Crystal  Space group  Theory  Formation energy [eV/atom]
RbSbTeO6  P-31c  DFT-r2SCAN  -1.49
V2O(BO3)  Pnma  DFT-r2SCAN  -2.57
ZnB6N6  P-1  DFT-r2SCAN  -1.19
Ta3Mo3S2  Amm2  r2SCAN+rVV10  -0.35
Hf3Bi2N2  R-3m  DFT-r2SCAN  -1.09
Ni5Ga4As2  Immm  DFT-r2SCAN  -0.20
Cs3TeF  Pm-3m  r2SCAN+rVV10  -1.97
CaIr2Sn  Cmcm  DFT-r2SCAN  -0.36